AlZrHf2 (Pmm2) by DFT-LDA (remark: doubtful: it includes the strain energy of another functional's geometry) → mixing enthalpy with respect to P-6m2 HfZr and P-6m2 HfAl -58.02 meV/atom